With r2SCAN meta-GGA, we obtain for SiCN2 (Pmn2_1) (+3% biaxial (001) strain at constant perpendicular cell length) a static dielectric constant κ of 8.4.